Calculated properties

formula	symmetry	theory	elastic shear modulus [GPa]	modulus of elasticity [GPa]
copper phosphate	P21/c, monoclinic	r2SCAN meta-GGA	60	155